Simulation summary

PdTa4Te4(100) surface [Pbam, orthorhombic], slab: large
functional: learned potential, on a structure that it relaxed and DFT didn't
MLIP adsorption energy of H (MLIP-relaxed structure, no DFT relaxation): 0.40 eV
MLIP adsorption energy of OOH at the MLIP-relaxed geometry, without DFT relaxation: 3.77 eV
adsorption energy difference (H minus OOH) from a machine-learning interatomic potential at its own optimized geometry without DFT reoptimization: -3.37 eV

HfZr2Ru2Pd2(001) surface [I4/mmm, tetragonal], slab: large
functional: learned potential, on a structure that it relaxed and DFT didn't
MLIP adsorption energy of H (MLIP-relaxed structure, no DFT relaxation): -0.29 eV
MLIP adsorption energy of OH at the MLIP-relaxed geometry, without DFT relaxation: -0.56 eV
adsorption energy difference (H minus OH) from a machine-learning interatomic potential at its own optimized geometry without DFT reoptimization: 0.27 eV

CrPt4Ga2(110) surface [Ibam, orthorhombic]
functional: learned potential, on a structure that it relaxed and DFT didn't
MLIP adsorption energy of H (MLIP-relaxed structure, no DFT relaxation): -0.44 eV
MLIP adsorption energy of OH at the MLIP-relaxed geometry, without DFT relaxation: -0.12 eV
adsorption energy difference (H minus OH) from a machine-learning interatomic potential at its own optimized geometry without DFT reoptimization: -0.32 eV

IrB [Cmcm], (100) surface
functional: learned potential, on a structure that it relaxed and DFT didn't
MLIP adsorption energy of H (MLIP-relaxed structure, no DFT relaxation): -0.47 eV
MLIP adsorption energy of S (MLIP-relaxed structure, no DFT relaxation): -0.56 eV
MLIP adsorption energy of Cl (MLIP-relaxed structure, no DFT relaxation): -1.17 eV
MLIP adsorption energy of CO at the MLIP-relaxed geometry, without DFT relaxation: -0.78 eV
MLIP adsorption energy of F (MLIP-relaxed structure, no DFT relaxation): -1.36 eV
MLIP adsorption energy of P (MLIP-relaxed structure, no DFT relaxation): -0.12 eV

Ta2NbN3(10-11) surface [P-62m, hexagonal]
functional: learned potential, on a structure that it relaxed and DFT didn't
MLIP adsorption energy of H (MLIP-relaxed structure, no DFT relaxation): -1.00 eV
MLIP adsorption energy of O (MLIP-relaxed structure, no DFT relaxation): -2.04 eV
MLIP adsorption energy of CO at the MLIP-relaxed geometry, without DFT relaxation: -1.41 eV

Mn2Ir3Ga(001) surface [P4/mmm, tetragonal], slab: large
functional: learned potential, on a structure that it relaxed and DFT didn't
MLIP adsorption energy of H (MLIP-relaxed structure, no DFT relaxation): -0.48 eV

Hf5Te4(110) surface [I4/m, tetragonal], slab: large
functional: learned potential, on a structure that it relaxed and DFT didn't
MLIP adsorption energy of H (MLIP-relaxed structure, no DFT relaxation): -0.30 eV

MgAlSbTe(11-20) surface [P3m1, trigonal], slab: large
functional: learned potential, on a structure that it relaxed and DFT didn't
MLIP adsorption energy of H (MLIP-relaxed structure, no DFT relaxation): 0.55 eV
MLIP adsorption energy of NH3 at the MLIP-relaxed geometry, without DFT relaxation: -1.47 eV
adsorption energy difference (H minus NH3) from a machine-learning interatomic potential at its own optimized geometry without DFT reoptimization: 2.02 eV

ScAu2Ga [Amm2], (001) surface, slab: large
functional: learned potential, on a structure that it relaxed and DFT didn't
MLIP adsorption energy of H (MLIP-relaxed structure, no DFT relaxation): -0.41 eV
MLIP adsorption energy of S (MLIP-relaxed structure, no DFT relaxation): -1.11 eV
ΔE_H* − ΔE_S* (ML potential, geometry relaxed by the same potential and not by DFT): 0.70 eV

KSc8Zr12C16S2Cl6(001) surface [C2/m, monoclinic], slab: large
functional: learned potential, on a structure that it relaxed and DFT didn't
MLIP adsorption energy of H (MLIP-relaxed structure, no DFT relaxation): -0.28 eV

Co7Si18 [R-3m], (0001) surface, slab: large
functional: learned potential, on a structure that it relaxed and DFT didn't
MLIP adsorption energy of H (MLIP-relaxed structure, no DFT relaxation): -0.80 eV
MLIP adsorption energy of S (MLIP-relaxed structure, no DFT relaxation): -1.35 eV
ΔE_H* − ΔE_S* (ML potential, geometry relaxed by the same potential and not by DFT): 0.56 eV

TiNi4Al3(01-18) surface [R-3m, rhombohedral], slab: large
functional: learned potential, on a structure that it relaxed and DFT didn't
MLIP adsorption energy of H (MLIP-relaxed structure, no DFT relaxation): -0.79 eV
MLIP adsorption energy of N (MLIP-relaxed structure, no DFT relaxation): -1.83 eV
ΔE_H* − ΔE_N* (ML potential, geometry relaxed by the same potential and not by DFT): 1.04 eV

ZrAgZn(11-20) surface [P63/mmc, hexagonal], slab: large
functional: learned potential, on a structure that it relaxed and DFT didn't
MLIP adsorption energy of H (MLIP-relaxed structure, no DFT relaxation): -0.84 eV
MLIP adsorption energy of CO at the MLIP-relaxed geometry, without DFT relaxation: -1.54 eV
adsorption energy difference (H minus CO) from a machine-learning interatomic potential at its own optimized geometry without DFT reoptimization: 0.70 eV

SrV2O4(100) surface [Pmmn, orthorhombic], slab: large
functional: learned potential, on a structure that it relaxed and DFT didn't
MLIP adsorption energy of H (MLIP-relaxed structure, no DFT relaxation): -0.60 eV

Sc2Hf2C3N [R-3m], (01-18) surface
functional: learned potential, on a structure that it relaxed and DFT didn't
MLIP adsorption energy of H (MLIP-relaxed structure, no DFT relaxation): -1.35 eV

ScNiBC(001) surface [P4/nmm, tetragonal]
functional: learned potential, on a structure that it relaxed and DFT didn't
MLIP adsorption energy of H (MLIP-relaxed structure, no DFT relaxation): -0.52 eV
MLIP adsorption energy of CO at the MLIP-relaxed geometry, without DFT relaxation: -1.01 eV
adsorption energy difference (H minus CO) from a machine-learning interatomic potential at its own optimized geometry without DFT reoptimization: 0.49 eV

ScAu2Al(0001) surface [P63/mmc, hexagonal], slab: large
functional: learned potential, on a structure that it relaxed and DFT didn't
MLIP adsorption energy of H (MLIP-relaxed structure, no DFT relaxation): -0.63 eV
MLIP adsorption energy of S (MLIP-relaxed structure, no DFT relaxation): -3.55 eV
ΔE_H* − ΔE_S* (ML potential, geometry relaxed by the same potential and not by DFT): 2.92 eV

CoMnN2(112) surface [I-42d, tetragonal], slab: large
functional: learned potential, on a structure that it relaxed and DFT didn't
MLIP adsorption energy of H (MLIP-relaxed structure, no DFT relaxation): -0.94 eV
MLIP adsorption energy of S (MLIP-relaxed structure, no DFT relaxation): -1.15 eV
ΔE_H* − ΔE_S* (ML potential, geometry relaxed by the same potential and not by DFT): 0.21 eV

Ta2FeNiGe2(112) surface [Pmn21, orthorhombic], slab: large
functional: learned potential, on a structure that it relaxed and DFT didn't
MLIP adsorption energy of H (MLIP-relaxed structure, no DFT relaxation): -1.06 eV
MLIP adsorption energy of N (MLIP-relaxed structure, no DFT relaxation): -2.33 eV
ΔE_H* − ΔE_N* (ML potential, geometry relaxed by the same potential and not by DFT): 1.27 eV

MnCoRuSn [F-43m], (110) surface
functional: learned potential, on a structure that it relaxed and DFT didn't
MLIP adsorption energy of H (MLIP-relaxed structure, no DFT relaxation): -0.83 eV

Ag2In8As7Te3 [C2], (010) surface, slab: large
functional: learned potential, on a structure that it relaxed and DFT didn't
MLIP adsorption energy of H (MLIP-relaxed structure, no DFT relaxation): -0.79 eV
MLIP adsorption energy of Cl (MLIP-relaxed structure, no DFT relaxation): -0.68 eV
ΔE_H* − ΔE_Cl* (ML potential, geometry relaxed by the same potential and not by DFT): -0.11 eV

PdPt2As(010) surface [Cmcm, orthorhombic], slab: large
functional: learned potential, on a structure that it relaxed and DFT didn't
MLIP adsorption energy of H (MLIP-relaxed structure, no DFT relaxation): -0.43 eV
MLIP adsorption energy of S (MLIP-relaxed structure, no DFT relaxation): -1.66 eV
ΔE_H* − ΔE_S* (ML potential, geometry relaxed by the same potential and not by DFT): 1.23 eV

Co2Ge3 [P-3m1], (0001) surface, slab: large
functional: learned potential, on a structure that it relaxed and DFT didn't
MLIP adsorption energy of H (MLIP-relaxed structure, no DFT relaxation): -0.09 eV
MLIP adsorption energy of S (MLIP-relaxed structure, no DFT relaxation): -0.95 eV
ΔE_H* − ΔE_S* (ML potential, geometry relaxed by the same potential and not by DFT): 0.86 eV

Zr28Ti8CoIn8Pb8C20Bi3(001) surface [Cm, monoclinic], slab: large
functional: learned potential, on a structure that it relaxed and DFT didn't
MLIP adsorption energy of H (MLIP-relaxed structure, no DFT relaxation): -0.47 eV
MLIP adsorption energy of OH at the MLIP-relaxed geometry, without DFT relaxation: -1.41 eV
adsorption energy difference (H minus OH) from a machine-learning interatomic potential at its own optimized geometry without DFT reoptimization: 0.94 eV